*CH₃CH₂OH → *CH₂CH₂OH + *H on CH₂CHCH₂*-precovered Rh(111), 3.0 CH₂CHCH₂* nm⁻², 1.01 nm² cell; rev-vdW-DF2 (remark: not checked against measurements); surface reaction energy ΔE, each adsorbate in its own cell 0.21 eV
α-cristobalite SiO2(101) with 4.9 single silanols per nm², band of the bend of OH bonded to Hf and Si (the lower in wavenumber of 2 such; one mode per cell) at the reacting site before the step Hf-O-H* + GaMe3 → Hf-O-GaMe2* + CH4 (earlier: HfCl4 binds at O-H and loses Cl as HCl, then H2O replaces the grafted group's Cl with OH, releasing HCl (three times)), 1.6 nm² cell; DFT (PBEsol) (remark: such values missed their lab check in r2SCAN+rVV10; less sure, as it couples to atoms that were held); wave number (harmonic) 546 cm⁻¹